Computed values

## (2×1)-reconstructed Ge(100) with each dimer atom capped by a single H compared with amorphous SiO$_{2}$ bearing 4.1 OH/nm², initial uptake of RuO4 with no inhibitor, precursor at 10 Pa
transition-state theory on HSE06-D3(BJ)//r2SCAN+rVV10 (no better than guessing on published processes) results
remark: r2SCAN+rVV10 missed its lab check on sticking probabilities; first steps on ideal surfaces, not a film's selectivity; one patch of a glass that a learned potential made; the limits are for a further step that takes 1 s or no time; the slab has a lower form; this approach missed its lab check on selectivity
log10 relative uptake rate (H-terminated Ge vs. SiO$_{2}$, 150 °C, lower limit): 13.3
log10 relative uptake rate (H-terminated Ge vs. SiO$_{2}$, 250 °C, lower limit): 11.6
log10 relative uptake rate (H-terminated Ge vs. SiO$_{2}$, 350 °C, lower limit): 10.3
upper-bound log10 relative uptake rate on H-passivated Ge with respect to SiO$_{2}$ at 150 °C: 25.0
upper-bound log10 relative uptake rate on H-passivated Ge with respect to SiO$_{2}$ at 250 °C: 23.3
upper-bound log10 relative uptake rate on H-passivated Ge with respect to SiO$_{2}$ at 350 °C: 22.0